transition-state theory on ωB97M-V//r2SCAN+rVV10 gives AlCl3 adsorbed on a full inhibitor layer of (dimethylamino)trimethylsilane (bound by SiMe3(NMe2) + H* → SiC3H9* + C2H7N; 0.7 per nm²) on SiOCH, modeled as methylated amorphous SiO2 with 2.8 Si-CH3 and 1.4 OH per nm² (1.45 nm² supercell, gas pressure 10 Pa) (remark: not checked against measurements; one patch of a glass that a learned potential made; the slab may have a lower form; with estimated vibrations) a log₁₀ of the equilibrium fractional surface coverage of the undissociated molecule at 250 °C, reactions excluded of -2.1.